First-principles data

Ge1 Sc2 Te1 (R-3m, rhombohedral) | DFT (r2SCAN) | lightness in the CIE L*a*b* color space: 70 | CIELAB a* (+ red, − green): 4 | b* coordinate in CIELAB colour space: 0.00 | CIELAB chroma: 4
As2 Mn1 Te4 (C2/m, monoclinic) | r2SCAN+rVV10 | electron effective mass along [010]: 0.18 m_0 | effective electron mass at 10° to the a direction: 0.33 m_0 | electron m* at 10° relative to the a–b plane normal: 1.0 m_0
Cd1 Ge2 P4 Zn1 (I-4, tetragonal) | DFT (r2SCAN) | second-order elastic constant C11: 122 GPa | second-order elastic constant C12: 55.6 GPa | second-order elastic constant C13: 59.0 GPa | second-order elastic constant C33: 117 GPa | second-order elastic constant C44: 60.4 GPa | second-order elastic constant C66: 58.6 GPa
Br8 Cd3 Cu1 (C2/m, monoclinic) | hybrid DFT (HSE06) | calculated band gap: 2.12 eV
Mg1 Ni1 P2 Ru1 (I-4m2, tetragonal) | hybrid DFT (HSE06) | calculated band gap: 0.00 eV
Hf2 K2 O5 (Pnna, orthorhombic) | hybrid DFT (HSE06) | calculated band gap: 6.14 eV
Cl2 Fr1 Tl1 (R-3m, rhombohedral) | r2SCAN+rVV10 | average Fr Bader charge: 0.86 e | average Tl Bader charge: 0.73 e | average Cl Bader charge: -0.80 e
Ca2 Cu1 Si1 (Amm2, orthorhombic) | DFT (r2SCAN) | spectral position of the reflectivity minimum: 440 nm | R at the reflectance dip: 35 %
O4 Y2 Zn1 (C2/m, monoclinic) | hybrid DFT (HSE06) | calculated band gap: 4.63 eV
La1 Ru2 Zn3 (P6/mmm, hexagonal) | DFT (r2SCAN) | magnitude of e²qQ/h at the Ru site: 59.7 MHz | highest nuclear quadrupole resonance frequency of ruthenium: 17.9 MHz | electric field gradient (EFG) V_zz at zinc nuclei: 6.51 ×10²¹ V/m² | EFG asymmetry (Zn): 0.33 | magnitude of e²qQ/h at the Zn site: 19.2 MHz | highest nuclear quadrupole resonance frequency of zinc: 5.64 MHz
C20H16Br2 (P-1, triclinic) | hybrid DFT (HSE06) | calculated band gap: 3.89 eV
Al1 Cl1 S1 (Pca21, orthorhombic) | r2SCAN+rVV10 | calculated band gap: 4.93 eV